Formula; Symmetry; Case; observed; Theory; Calculated band gap [eV]
BaCdBiBr; P4/nmm; -; -; vdW-DF-C09; 0.0
CrNi7; Fm-3m; -; -; BLYP; 0.0
Mn6Fe3Co2Ni; Cc; -; -; HSE06; 0.0
Rb3NbO4; I-42m; +4.5% biaxial strain in the (100) plane; -; evGW0@r²SCAN; 5.2
BaAlBr6; Fm-3m; at the lattice parameters of CaAlBr6; -; HSE06; 0.0
CO2 phase III; -; -; -; rVV10; 6.2
FeCo2B; Pnma; +0.5% biaxial strain in the (100) plane; -; PBEsol; 0.0
RbLuTe2; P63/mmc; -; -; CAM-B3LYP+SOC; 4.4
CaCd5Se6; C2/m; -; -; PBEsol+D3(BJ); 0.3
hexagonal ZrO; -; +1.5% (0001) biaxial strain; -; BLYP; 0.0
HfPt2; I4/mmm; -; -; HSE06; 0.0
Zr6FeCd5; Immm; -; -; PBEsol+DMFT; 0.0
LaAuPb; P63mc; under +2.25% shear between [1-100] and [0001]; -; r2SCAN; 0.0
RbScS2; P63/mmc; on the lattice of CsScS2; -; revM06; 4.3
SrCaPb; Pnma; -; -; HSE06; 0.7
Pb3Sb2O8; C2/m; -1.5% (001) biaxial strain; -; LDA; 1.8
TiRu7; Fm-3m; at the lattice parameters of TiCo7; -; r2SCAN; 0.0
SrTlO6Br; P312; -; -; DD-r²SCANH; 3.5
Sn2C11Si; R3m; -; -; GFN1-xTB (tight binding); 0.0
Mo4Ir; I4/m; -; -; MS1; 0.0
LaNi2Ga; P63/mmc; -; -; HSE06; 0.0
YSe; P63mc; -; YSe (Fm-3m): band gap 0 eV (a metal, no gap); SCAN; 0.0
Ba3Al2Se6; I4/mmm; -; -; PBEsol; 0.0
Y2TaNbO8; P-1; -; -; PBEsol; 3.5
Rb2K2AuBr2Cl; P2/m; +3.6% (001) biaxial strain; -; revPBE0; 4.6
Ba4NiTaO8; Cmmm; -; -; PBEsol+DMFT; 0.6
rhombohedral Sb; -; -; Sb (amorphous): band gap 0.1 eV; MS2; 0.0
Ti5Ni3; P4/mmm; -; -; rev-vdW-DF2; 0.0
Mg2AgO6I; R3; R3 atomic arrangement with 25% mixed pairs; -; HSE06; 2.2
ZrTi4Se10; P-3m1; -; -; OFR2; 0.0
VCr2InB4; Pmmm; -; -; HSE06; 0.0
HgAlGaSe2Te2; C2; -; -; HSE06; 1.8